formula; system; functional; remark; O 1s binding energy (referenced to the vacuum level of the adsorbate-free surface, calibrated to one measured line) [eV]
pristine AlN (10-10) facet; "O atom (bonded to C; one of 2 alike) of intact adsorbed Mo(CO)6, adsorbate coverage of 1.08 per nm²"; PBEsol ΔSCF on r2SCAN+rVV10 geometries; "its lab check passed, but had no case like this; a bond of the surface opens"; 537.20